{"formula": "rhombohedral Ta8Rh intermetallic", "sg": "R-3", "case": "(01-12) facet", "xc": "r²SCAN", "surface energy [J/m2]": 2.88}
{"formula": "Ga16MoTe7Se32", "sg": "I4/m", "case": "(110) surface", "xc": "r²SCAN", "surface energy [J/m2]": 0.23}
{"formula": "tetragonal lithium hafnium nitride LiHf4N5(001) surface", "sg": "I4/m", "xc": "r²SCAN", "surface energy [J/m2]": 1.48}
{"formula": "Ca3Ga3Si2", "sg": "Cmcm", "case": "(010) surface", "xc": "r²SCAN", "surface energy [J/m2]": 0.55}
{"formula": "rhombohedral Mg3MnNi8 intermetallic", "sg": "R3m", "case": "(11-23) facet", "xc": "r²SCAN", "surface energy [J/m2]": 1.95}
{"formula": "monoclinic Cu8In7VSe8S8(12-1) surface", "sg": "C2", "xc": "r²SCAN", "remark": "may be polar", "surface energy [J/m2]": 0.55}
{"formula": "orthorhombic NbSn2 intermetallic", "sg": "Fddd", "case": "(001) facet", "xc": "r²SCAN", "surface energy [J/m2]": 1.06}
{"formula": "orthorhombic titanium zinc germanide Ti2ZnGe3(001) surface", "sg": "Amm2", "xc": "r²SCAN", "surface energy [J/m2]": 1.12}
{"formula": "cubic lutetium pyrogermanate(331) surface", "xc": "r²SCAN", "remark": "may be polar", "surface energy [J/m2]": 1.67}
{"formula": "tetragonal Fe4CoSiB2(213) surface", "sg": "I4/mcm", "xc": "r²SCAN", "surface energy [J/m2]": 2.29}
{"formula": "Ni5GeP", "sg": "P4/mmm", "case": "(100) surface, no spin", "xc": "PBEsol", "surface energy [J/m2]": 1.97}
{"formula": "rhombohedral CdAlSbS(01-18) surface", "sg": "R3m", "xc": "r2SCAN+rVV10", "surface energy [J/m2]": 0.68}
{"formula": "huntite-type yttrium gallium borate(11-23) surface", "xc": "r²SCAN", "surface energy [J/m2]": 1.16}
{"formula": "In3GaO6", "sg": "R-3", "case": "(12-32) surface", "xc": "r²SCAN", "surface energy [J/m2]": 1.40}
{"formula": "orthorhombic bismuth tungstate (Bi2WO6)", "sg": "Aea2", "case": "(111) facet", "xc": "r²SCAN", "surface energy [J/m2]": 0.66}
{"formula": "trigonal bismuth titanium ruthenium oxide BiTiRuO6(10-11) surface", "sg": "P312", "xc": "r²SCAN", "surface energy [J/m2]": 0.78}
{"formula": "trigonal strontium scandium copper phosphide Sr17ScCu18P18(10-10) surface", "sg": "P-3m1", "xc": "r²SCAN", "surface energy [J/m2]": 0.84}
{"formula": "trigonal barium calcium iodide BaCa2I6(2-1-12) surface", "sg": "P-31m", "xc": "r²SCAN", "surface energy [J/m2]": 0.20}
{"formula": "tetragonal CaMg7Ga16Si8As32(211) surface", "sg": "I-42m", "xc": "r²SCAN", "remark": "perhaps lowered by a distortion", "surface energy [J/m2]": 0.83}
{"formula": "CuAl(SO4)2", "sg": "C2/m", "case": "(112) surface", "xc": "r²SCAN", "surface energy [J/m2]": 0.40}
{"formula": "cubic LaNi4Bi12 intermetallic", "sg": "Im-3", "case": "(310) facet, spin polarisation off", "xc": "r2SCAN+rVV10", "surface energy [J/m2]": 0.65}
{"formula": "monoclinic dysprosium platinum silicide DyPt3Si2(11-3) surface", "sg": "C2/m", "xc": "r²SCAN", "surface energy [J/m2]": 1.32}
{"formula": "orthorhombic yttrium iridium germanide Y2Ir2Ge(103) surface", "sg": "Immm", "xc": "r²SCAN", "surface energy [J/m2]": 1.39}
{"formula": "triclinic FeAl7Si8O28(1-11) surface", "sg": "P1", "xc": "r²SCAN", "surface energy [J/m2]": 1.10}